Simulation summary

DFT-r2SCAN run on CuGa3O6 (R3) (remark: the magnetic order is undecided) finished: magnetization M = 0.20 μB/atom
r2SCAN+U run on CoO₂ (I4̄2d, tetragonal) finished: magnetization M = 0.00 μB/atom
DFT-r2SCAN run on scheelite ZrGeO₄ finished: magnetization M = 0.00 μB/atom
r2SCAN+rVV10 run on V₆Si₄O₁₃F₂ (P1̄, triclinic) finished: magnetization M = 0.00 μB/atom
r2SCAN+rVV10 run on Zn3NiTe5 (P3m1) (remark: the magnetic order is undecided) finished: magnetization M = 0.02 μB/atom
DFT-r2SCAN run on Ga₈Si (P4₂/n, tetragonal) finished: magnetization M = 0.00 μB/atom
r2SCAN+rVV10 run on V₂Se₃ (C2/m, monoclinic) (remark: the magnetic order is undecided) finished: magnetization M = 0.00 μB/atom
r2SCAN+rVV10 run on Bi₄As₂S₃ (Pnma, orthorhombic) finished: magnetization M = 0.00 μB/atom
DFT-r2SCAN run on AlGaNi₂S₅ (P6₃mc, hexagonal) finished: magnetization M = 0.00 μB/atom
r2SCAN+rVV10 run on half-Heusler ZnLiSb finished: magnetization M = 0.00 μB/atom
r2SCAN+rVV10 run on Zr2SnO5 (Pnma) finished: magnetization M = 0.00 μB/atom
DFT-r2SCAN run on Nb₂SiO₅ (P6₃/mmc, hexagonal) finished: magnetization M = 0.00 μB/atom
r2SCAN+rVV10 run on KTlHg2Te4 (I-42m) finished: magnetization M = 0.00 μB/atom
DFT-PBEsol run on L10 MnRh (P4/mmm) finished: magnetization M = 0.00 μB/atom
DFT-r2SCAN run on PdGa2O3 (P21) (remark: the magnetic order is undecided) finished: magnetization M = 0.06 μB/atom
r2SCAN+rVV10 run on Au₃RuP₃ (P3̄1m, trigonal) finished: magnetization M = 0.00 μB/atom
DFT-r2SCAN run on Cu₂FeHf (P1, triclinic) (remark: the magnetic order is undecided) finished: magnetization M = 0.46 μB/atom
DFT-r2SCAN run on Bi2FeO5 (P1) finished: magnetization M = 0.00 μB/atom
r2SCAN+rVV10 run on Ga₂RhCo₂ (I4/mmm, tetragonal) (remark: the magnetic order is undecided) finished: magnetization M = 0.61 μB/atom
DFT-r2SCAN run on V₃NaO₆ (P6̄, hexagonal) (remark: the magnetic order is undecided) finished: magnetization M = 0.40 μB/atom
DFT-r2SCAN run on HfV2Co (P21/m) finished: magnetization M = 0.00 μB/atom
DFT-r2SCAN run on YScO₄ (P2/m, monoclinic) finished: magnetization M = 0.00 μB/atom
DFT-r2SCAN run on ZrVZn (R3m) finished: magnetization M = 0.06 μB/atom
DFT-r2SCAN run on InGeO (P21/m) finished: magnetization M = 0.00 μB/atom